Simulation summary

formula & case & theory & remark & E − E_min (E_min: lowest energy found for this film) [meV per cation] \\
\hline
substrate-free Hf0.5Zr0.5O2 film 8 cation layers thick, cut parallel to the (112) plane of the tetragonal P42/nmc crystal & Miller indices referred to a 3.6 × 3.6 × 5.2 Å cell, alternating Hf and Zr planes, 2 H2O adsorbed per 37 Å² cell on each surface & r2SCAN+rVV10 & not checked against measurements; it may have no barrier to the lower form; only metastable & 83 \\